DFT results

DFT (r2SCAN) gives C2F5LaN4Sr3 (space group Cm, No. 8) a r.m.s. amplitude of vibration of carbon parallel to the a axis at 298 K of 0.105 Å, an rms displacement of C along the b axis at 298 K of 0.096 Å, a u_rms,∥c(C, 298 K) of 0.096 Å, a r.m.s. amplitude of vibration of nitrogen parallel to the a axis at 298 K of 0.134 Å, an rms displacement of N along the b axis at 298 K of 0.115 Å and a u_rms,∥c(N, 298 K) of 0.123 Å.
DFT (r2SCAN) gives hollandite Ir4KO8 (space group I4/m, No. 87) an absolute local spin moment on Ir including SOC of 0.17 μ_B.
r2SCAN+rVV10 gives rhombohedral graphite (C) (space group R-3m) (at 600 K) (remark: metallic, and in good metals electrons carry most of the heat; the lattice part leaves out scattering by electrons, so may be too high) an a-axis lattice thermal conductivity of 540 W/mK and a κ_ph ∥ b of 540 W/mK.
DFT (r2SCAN) gives HfTi3Mn2 (space group P4/mmm) a mean spins by Hirshfeld partitioning (Mn) of 2.55 μB.
DFT (r2SCAN) predicts that the 197Au Mössbauer spectrum of Rb2CuAuH6 (space group I4/mmm) has a Mössbauer quadrupole splitting of gold of 9.14 mm/s, a V_zz at the Au nucleus of 86.1 ×10²¹ V/m² and an EFG asymmetry parameter η at the Au site of 0.00.
DFT (r2SCAN) predicts that the 197Au Mössbauer spectrum of Au4Ba3Pd4 (space group I-43m, No. 217) has a Mössbauer quadrupole splitting of gold of -3.31 mm/s, a V_zz at the Au nucleus of -31.2 ×10²¹ V/m² and an EFG asymmetry parameter η at the Au site of 0.00.
DFT (r2SCAN) gives IrPt3Sn4Sr2 (space group P-4m2, No. 115) a magnitude of the Ir quadrupole coupling constant of 128 MHz and a max. NQR freq. (Ir) of 64.1 MHz.
DFT (r2SCAN) gives the 193Ir Mössbauer spectrum of IrRh5Ti2 (space group Amm2, No. 38) a Mössbauer quadrupole splitting of iridium of -0.83 mm/s, a V_zz at the Ir nucleus of -5.32 ×10²¹ V/m² and an EFG asymmetry parameter η at the Ir site of 0.24.
r2SCAN + SOC predicts that Hf5ZrFe4 (space group P4/mmm) has an anisotropy constant K of 0.047 MJ/m³ and a magnetocrystalline energy of 0.013 meV per magnetic atom.
r2SCAN + SOC predicts that MgMnTe2 (space group R3m, No. 160) has a μ_orb of Mn (spins ∥ b) of 0.025 μ_B and an orbital magnetic moment of manganese with spins along [421] of 0.025 μ_B.
r2SCAN + SOC predicts that Al3Fe5 (space group Cmmm, No. 65) has an anisotropy constant K of 0.12 MJ/m³ and a magnetocrystalline energy of 0.015 meV per magnetic atom.
r2SCAN + SOC gives Sc2AlCrO6 (space group R3) an anisotropy constant K of -0.025 MJ/m³ and a magnetocrystalline energy of -0.016 meV per magnetic atom.
HSE06 + SOC predicts that mobile holes (h⁺) in Ge2O8ScTa (space group I-4m2, No. 119) has a Seebeck coefficient S at T = 600 K and doping concentration 1e+18 cm⁻³ of 825 uV/K, a Seebeck coefficient S at T = 600 K and doping concentration 1e+19 cm⁻³ of 626 uV/K, a Seebeck coefficient S at T = 600 K and doping concentration 1e+20 cm⁻³ of 429 uV/K and a Seebeck coefficient S at T = 600 K and doping concentration 1e+21 cm⁻³ of 236 uV/K.
DFT (r2SCAN) gives Ni2S2Tl (space group I4/mmm, No. 139) a lowest volume plasmon energy E_p of 13.55 eV and a width of the hyperbolic region of 0.00 eV.
r2SCAN with HSE06 band edges gives Sm on the Ba site in AsBBa3O3 (space group P6_3/mmc, No. 194) (2b lattice site, (x, y, z) = (0, 0, 0.25), growth limit where this defect forms most easily) (remark: further charges may be stable) a formation energy in the +1 charge state with the Fermi level at the valence band maximum of -0.54 eV and a formation energy in the 0 charge state with the Fermi level at the valence band maximum of 1.69 eV.
r2SCAN + SOC gives GeMn3Si2Ti3 (space group P-62m, No. 189) an orbital moment μ_L of Ti for spins parallel to the c axis of -0.012 μ_B, an orbital moment μ_L of Mn for spins parallel to the c axis of 0.009 μ_B, an orbital magnetic moment of titanium with spins along the a axis of -0.014 μ_B and an orbital magnetic moment of manganese with spins along the a axis of 0.011 μ_B.